Compound & Space group & System & Method & Result \\
\hline
rhombohedral Ga$_2$Se$_2$Te & No. 166 & +1% (0001) biaxial strain, out-of-plane dimension fixed & r2SCAN+rVV10 & density of states within about 0.2 eV of the Fermi energy 0.266 states/eV per atom; E(ε) − E(0) 2.305 meV/atom; ⟨σ$_∥$⟩ (tension positive) 1.512 GPa \\
tetragonal Ta$_2$NbC$_3$ & No. 129 & - & PET-OMat-S (machine-learned potential) & VRH shear modulus G 171.7 GPa; E$_{VRH}$ 433.9 GPa; second-order elastic constant C$_{11}$ 525.1 GPa; second-order elastic constant C$_{12}$ 253.1 GPa; second-order elastic constant C$_{13}$ 142.6 GPa; second-order elastic constant C$_{33}$ 630.7 GPa \\
tetragonal ordered CoPt$_4$Zn$_{0.5}$Cd$_{0.5}$ & No. 139 & under an applied pressure of 15 GPa & r2SCAN & net spin moment 0.47 μ_B/atom \\
tetragonal CdCN$_2$ & No. 122 & cell parameters taken from ZnCN$_2$ & PBEsol & mean nearest-neighbour (NN) spacing 1.442 angstrom; mean distance d$_{avg}$ of the 4 nearest atoms from the Cd site 2.152 angstrom \\